First-principles data

Q: What does r²SCAN give for tetragonal SrCu2InS4 in I-42m?
A: The absorption of a small sphere in water (400 to 700 nm) is 6.6 μm²/μm³ and the absorption of a small sphere in water (700 to 1350 nm) is 3.5 μm²/μm³.

Task: estimate the r2SCAN+rVV10 result for orthorhombic La2GaSe in Cmcm.
Answer: mean Bader basin volume (La) 25.3 Å³, mean Bader basin volume (Ga) 29.4 Å³ and mean Bader basin volume (Se) 33.4 Å³